Calculated properties

Formula  Symmetry  System  Functional  Remark  Result
Zn5SeTe4  Cm  +3% uniaxial strain along [001], other dimensions held  GW (G0W0 from r²SCAN)  -  computed minimum direct band gap 2.116 eV
La2NORh4Si4  P4/mmm, No. 123  -  vdW-DF-cx  -  density of states within about 0.4 eV of the Fermi energy 0.396 states/eV per atom
Ir2Si2Sr  I4/mmm, No. 139  -  WC  -  volume per atom 17.6 Å³ per atom
Ge2HfNi2  I4/mmm, No. 139  -  SevenNet-l3i5 (machine-learned potential)  -  Hill-averaged shear modulus G_H 26.10 GPa; Hill-averaged Young's modulus 74.25 GPa; single-crystal elastic constant C11 171.6 GPa; single-crystal elastic constant C12 149.8 GPa; single-crystal elastic constant C13 144.5 GPa; single-crystal elastic constant C33 223.6 GPa
Co5Ag3  P3m1  spins ferromagnetic  AM05  doubtful: it includes the strain energy of another functional's geometry  formation energy from the elements 0.30 eV per atom
Zn3CdGa2N2O4  P1  -0.75% uniaxial strain along [100]  DFT (PBEsol)  -  volume per atom 12.3 Å³ per atom
Al3Co4Ge  Pmmm, No. 47  -  DFT (PBEsol)  -  volume per atom 11.4 Å³ per atom
As2BaTi  P6_3/mmc, No. 194  lattice fixed to that of BaHfAs2  PBEsol+DMFT  -  largest lasting magnetic moment of any d shell in the paramagnetic regime 0.050 Bohr magnetons; maximum equal-time d-shell moment 1.486 Bohr magnetons; quasiparticle mass renormalization 1.105
CaO5Sn2  C2/c, No. 15  -  DFT (r2SCAN)  -  volume per atom 14.1 Å³ per atom
B2TiV  Pmc2_1, No. 26  -  BEEF-vdW  -  volume per atom 9.8 Å³ per atom
C34H44  P-1  at 1.5 GPa  HISS  doubtful  harmonic average of the effective mass of holes over crystal directions 5.330 m₀
Cd2GeSe4  Aem2, No. 39  -  DFT (PBEsol)  -  formation energy from the elements -0.37 eV per atom
CeORuSb  P4/nmm, No. 129  -  DFT (PBEsol)  -  formation energy from the elements -1.63 eV per atom
CdClI  P2/m, No. 10  -  PBEsol+D3  -  configurational energy (C2/m ordering taken as zero) 5.096 meV per atom
F4La2Se2Sr  I4/mmm, No. 139  -  HSEsol  -  computed minimum direct band gap 2.092 eV
lanthanum arsenate  I4_1/amd, No. 141  biaxially strained by -1% in the (001) plane  hybrid DFT (HSE06)  -  out-of-plane strain normal to (001) 0.682 %